{"formula": "amorphous InGaZnO4", "case": "O atom (neighbours Ga at 1.93 Å (which has 5 O), Ga at 2.09 Å (5 O), In at 2.14 Å (5 O); H at 1.77 Å; 1.78 Å from the defect) at an O vacancy holding one H (charge 0; as H on metal; the missing O was bonded to 1 In, 1 Ga and 1 Zn; nearest metals Ga at 1.6 Å, In at 1.8 Å, Ga at 2.6 Å, Ga at 3.5 Å and Ga at 3.6 Å)", "xc": "HSE06 on r2SCAN geometries", "remark": "a learned potential made the glass; the structure isn't a minimum in HSE06; this form is never the stable one in HSE06", "net s spin on the atom (in its PAW sphere) [electrons]": 0.004, "net p spin on the atom (in its PAW sphere) [electrons]": 0.048}
{"formula": "2-atom W cluster on β-Si3N4(0001) with 6.0 Si-H and 6.0 NH per nm²", "case": "lowest-energy motif found, surface reactions not excluded", "xc": "r2SCAN+rVV10", "remark": "this method missed its lab check; it reacts with the surface, and a lower structure may well be missing", "binding energy per atom against isolated adatoms (positive if bound) [eV]": 2.06, "energy per atom relative to the bulk metal [eV]": 4.30, "binding energy per atom against free atoms (positive if bound) [eV]": 4.05}
{"formula": "C54 TiSi2(001) / 4 atomic planes of Mo2N (fcc metal with ordered N in half of its octahedral holes)(001) / C54 TiSi2(001) junction", "case": "lowest layer first, 2D unit cells matched 7:8:7, largest strain 2%, 14° then 14° between close-packed rows of neighboring crystals, shortest axis a, longest axis c", "xc": "r2SCAN meta-GGA", "remark": "an idealized interface", "net Bader charge per area of the lower TiSi2 [e/nm²]": 0.9, "net Bader charge per area of the Mo2N [e/nm²]": -1.8, "net Bader charge per area of the upper TiSi2 [e/nm²]": 0.9}
{"formula": "AlAs (110) surface, otherwise clean", "case": "reaction PH3(g) + CH3* → PH2* + CH4(g) (exchange with a surface group; the molecule's H atom bonds to the surface group's C atom, and the rest of the molecule stays on the surface) at a surface Al atom, H bonded to a neighbouring As, A = 1.36 nm² per cell", "xc": "transition-state theory on ωB97M-V//r2SCAN+rVV10", "remark": "not checked against measurements", "log10 of the rate of crossing the barrier in s⁻¹ (from the gas at 1 Torr, per free site, 400 °C)": -0.3, "log10 of the rate of crossing the barrier in s⁻¹ (from the gas at 1 Torr, per free site, 550 °C)": 0.1, "log10 of the rate of crossing the barrier in s⁻¹ (from the gas at 1 Torr, per free site, 700 °C)": 0.4, "log10 of the rate constant of crossing the barrier in s⁻¹ (from the adsorbed state, 400 °C)": 2.5, "log10 of the rate constant of crossing the barrier in s⁻¹ (from the adsorbed state, 550 °C)": 4.2, "log10 of the rate constant of crossing the barrier in s⁻¹ (from the adsorbed state, 700 °C)": 5.4}